First-principles data

Crystal & Space group & Functional & Result \\
\hline
TiBe3 & R-3m & r2SCAN & interband ε2 (0.5 eV) 49; interband ε2 (0.75 eV) 39; interband ε2 (1 eV) 33; interband ε2 (1.25 eV) 26; interband ε2 (1.5 eV) 23; interband ε2 (2 eV) 19 \\
La2GaGe3 & Fmmm & r2SCAN & resistivity times mean free path along worst axis 23.6 ×10⁻¹⁶ Ω m² \\